MoReTe4 in P-6m2 | r2SCAN meta-GGA | density of states within about 0.2 eV of the Fermi energy: 0.318 states/eV per atom | DOS spin polarization near E_F: 77.72 % | maximum spin magnetic moment on a single atom: 1.006 Bohr magnetons
TaHfSr2O6 in P4/mmm | DFT (PBEsol) | density of states within about 0.2 eV of the Fermi energy: 0.222 states/eV per atom | G_VRH: 85.82 GPa | isotropic Young's modulus in the Voigt–Reuss–Hill (VRH) scheme: 222.8 GPa | elastic constant C11: 291.6 GPa | elastic constant C12: 174.7 GPa | elastic constant C13: 83.86 GPa
Nb3W4Ta in Cmmm, +4.5% shear, axes [001] and [010] | r2SCAN meta-GGA | density of states within about 0.2 eV of the Fermi energy: 0.675 states/eV per atom | total energy per atom referenced to zero strain: 11.18 meV per atom | τ_shear: 4.747 GPa
AlGa2TiP4 in Pm | r2SCAN meta-GGA | density of states within about 0.2 eV of the Fermi energy: 0.363 states/eV per atom | DOS spin polarization near E_F: 83.26 % | maximum spin magnetic moment on a single atom: 0.761 Bohr magnetons